Calculated properties

a shorted capacitor of tetragonal (P4mm) BaTiO3 (001) between Pt(001) electrodes, 17 cation planes thick, ending in BaO, at -3% biaxial strain, fcc Pt strained to fit the film, abrupt single-domain model
functional: TASK on r2SCAN+rVV10 geometries
remark: the same calculation in r2SCAN+rVV10 missed its lab check; includes any change in the interface's bonding
change in the electron barrier on polarization switching (pointing away from the electrode minus toward it): -0.29 eV

reaction MoO2(acac)2* → MoO2(acac)* + acac* on Mo(110) precovered with 1.1 acac per nm², 1.75 nm² cell, acac: acetylacetonate
functional: harmonic transition-state theory on optB88-vdW//rev-vdW-DF2
remark: the same calculation in rev-vdW-DF2 missed its lab check on clean surfaces' barriers; the barrier may be far too high, as the path may not begin at the reactant's lowest pose; the search may have missed a lower arrangement of the layer; may be too fast, as any rise to the separated fragments isn't counted
log10 of the reaction probability per collision from the gas (300 °C, if the layer doesn't block it): 0.0